Calculated properties

crystal, space group, system, theory, remark, result
(100) tetragonal MoFePtNi surface, No. 119, 5.4 Å film, r²SCAN, -, density of electronic states g(E) within roughly 0.2 eV on either side of the Fermi level 0.849 states/eV per atom; spin polarization near EF -22.68 %; max. atomic spin moment ms 3.284 μ_B
TaAlSi, -, "(0001)-cut slab, about 11 Å thick, with In for the outermost Al", HSE, -, density of electronic states g(E) within roughly 0.2 eV on either side of the Fermi level 0.241 states/eV per atom
(11-20) hexagonal BaPdP surface, No. 194, 10.4 Å film, HSE, doubtful, density of electronic states g(E) within roughly 0.2 eV on either side of the Fermi level 0.557 states/eV per atom
(100) tetragonal MgAuZn2 surface, No. 119, 12.2 Å film, rev-vdW-DF2, -, density of electronic states g(E) within roughly 0.2 eV on either side of the Fermi level 0.274 states/eV per atom
W5Mo3, R32, -, vdW-DF2, doubtful, density of electronic states g(E) within roughly 0.2 eV on either side of the Fermi level 0.422 states/eV per atom
(010) monoclinic V9W surface, No. 11, 4.2 Å film, r²SCAN, -, density of electronic states g(E) within roughly 0.2 eV on either side of the Fermi level 1.577 states/eV per atom
tetragonal Hf3Se2, No. 139, "two-dimensional crystal, 3 layers", HSE06+D3(BJ), -, density of electronic states g(E) within roughly 0.2 eV on either side of the Fermi level 0.242 states/eV per atom
Pt2Al, -, "(100)-cut slab, about 11 Å thick", HISS, -, density of electronic states g(E) within roughly 0.2 eV on either side of the Fermi level 0.246 states/eV per atom
(100) monoclinic Mg2Ga2Al3 surface, No. 12, 4.7 Å film, DFT-LDA, -, density of electronic states g(E) within roughly 0.2 eV on either side of the Fermi level 0.401 states/eV per atom
(100) tetragonal Nb4W5 surface, No. 139, 4.8 Å film, HSE, -, density of electronic states g(E) within roughly 0.2 eV on either side of the Fermi level 1.022 states/eV per atom
(11-20) rhombohedral Sc4HfAl2 surface, No. 166, 9.6 Å film, HISS, -, density of electronic states g(E) within roughly 0.2 eV on either side of the Fermi level 0.617 states/eV per atom
LaIr2GaGe, P4/nmm, "(100) surface, 12.6 Å film", GGA-PBEsol, -, density of electronic states g(E) within roughly 0.2 eV on either side of the Fermi level 0.559 states/eV per atom